Computed values

Compound, Symmetry, Case, Functional, Surface energy γ [J/m²]
(1 1 0) tetragonal ScHfCu2 surface, P4/mmm, 9.0 Å slab, PET-OMat-S (machine-learned potential), 1.3